{"formula": "ruthenium monosilicide", "sg": "No. 221", "case": "Ti dissolved, element-rich limits at μi = μi(pure element) or where a vacancy formation energy reaches zero, other compounds neglected", "xc": "PBEsol on r2SCAN geometries", "remark": "the same calculation in r2SCAN missed its lab check", "equilibrium Ea for Si-vacancy-assisted diffusion from the ground-state site, Ru-rich [eV]": 3.76, "Q (V_Si mechanism, equilibrium, Si-rich, from the most stable site) [eV]": 4.68}
{"formula": "RhSi", "sg": "Pnma", "case": "dissolved Mg, rich limits set by the pure elements or spontaneous vacancies, ignoring other compounds", "xc": "RPBE on r2SCAN geometries", "remark": "the same calculation in r2SCAN missed its lab check", "equilibrium Ea for Si-vacancy-assisted diffusion from the ground-state site, Rh-rich [eV]": 1.93, "Q (V_Si mechanism, equilibrium, Si-rich, from the most stable site) [eV]": 4.52}
{"formula": "titanium disilicide", "sg": "No. 63", "case": "Cd dissolved, element-rich limits at μi = μi(pure element) or where a vacancy formation energy reaches zero, other compounds neglected", "xc": "optB86b-vdW on r2SCAN geometries", "remark": "the same calculation in r2SCAN missed its lab check", "equilibrium Ea for Si-vacancy-assisted diffusion from the ground-state site, Ti-rich [eV]": 0.65, "Q (V_Si mechanism, equilibrium, Si-rich, from the most stable site) [eV]": 1.49}
{"formula": "titanium monosilicide", "sg": "No. 62", "case": "Sb dissolved, element-rich limits at μi = μi(pure element) or where a vacancy formation energy reaches zero, other compounds neglected", "xc": "optB86b-vdW on r2SCAN geometries", "remark": "the same calculation in r2SCAN missed its lab check", "equilibrium Ea for Si-vacancy-assisted diffusion from the ground-state site, Ti-rich [eV]": 4.04, "Q (V_Si mechanism, equilibrium, Si-rich, from the most stable site) [eV]": 5.59}